Simulation summary

Q: What does PBEsol on HSE06 geometries give for the Rh interstitial in α-alumina (charge +1, spin 1, about S6 symmetry)?
A: The net unpaired spin on all aluminum atoms combined is 0.00 electrons, the net unpaired spin on all oxygen atoms combined is 0.60 electrons and the net unpaired spin on all rhodium atoms combined is 1.40 electrons.